transition-state theory with Eckart tunneling on ωB97M-V//ωB97X-D3(BJ) predicts that the gas-phase silylation MoF5 + Si2H6 → Mo(SiH3)F4 + SiH3F (remark: not checked against measurements; part of the path wasn't followed, so the barrier may be higher) has a log₁₀ reaction probability per collision (100 °C, high-pressure limit) of -10.4, a log₁₀ reaction probability per collision (200 °C, high-pressure limit) of -9.5, a log₁₀ reaction probability per collision (300 °C, high-pressure limit) of -8.8 and a log₁₀ reaction probability per collision (400 °C, high-pressure limit) of -8.3.